DFT results

HSE06 predicts that sulfur substituting for oxygen in m-ZrO2 (charge +1, spin 1/2, on the O site with 3 Zr at a mean 2.09 Å, about C1 symmetry, nucleus: Zr with 6 O at 2.06 to 2.27 Å and 1 S at 2.45 Å, 2.45 Å from the atom with the most spin) (remark: this charge is never the stable one; the isotropic part lacks core polarization) has an axial ⁹¹Zr hyperfine coupling b (A∥ = a + 2b) of -3.16 MHz.